{"compound": "film of Co(0001) on LiCl(001)", "method": "r2SCAN+rVV10", "remark": "this method failed a lab check: a work of adhesion's change between two substrates", "work of separation [J/m²]": 0.440, "work of adhesion (at most twice the metal's surface energy) [J/m²]": 0.441, "contact angle [degrees]": 146}
{"compound": "trigonal Cs2PtC2(11-20)/monoclinic Y2SiO5(11-1) junction", "method": "r2SCAN+rVV10", "work of separation [J/m²]": 1.09, "shortest distance across [Å]": 2.58, "interface dipole [eV]": -0.696}
{"compound": "Pmc21 ScAlN2(100) [wurtzite (11-20)] on Cmcm CsCuO(110)", "method": "r2SCAN+rVV10", "work of separation [J/m²]": 0.993, "shortest distance across [Å]": 1.86, "interface dipole [eV]": 3.76}
{"compound": "cubic CoSi(110)/cubic ScPtSb(110) junction", "method": "r2SCAN+rVV10", "remark": "this method failed a lab check: work of separation", "work of separation [J/m²]": 2.81}